r2SCAN+rVV10 predicts that the reaction B-N + H2S → B-SH + H-N of one molecule with one B-N bond in trigonally bonded (sp²) a-BN (at a typical 1.42 Å bond making B–N–B angles of 102° and 115°, target B bonded to 3 N, leaving N to 3 B) (remark: barely checked against measurements; the glass is a bond-switching model; probably about 0.2 eV too low, to judge by coupled cluster on molecules; the attacked bond doesn't fully break) has a transition-state energy relative to the gas-phase molecule and pristine glass of 1.82 eV and an activation energy relative to the molecule's lowest-energy state next to the bond of 1.79 eV.

DD-RSH-CAM predicts that In on La's site in hexagonal La2O3 (P-3m1) (remark: the carriers may be the host's own; a charge may not be stable; a further charge may be stable) has a maximum stable charge state of 2 e.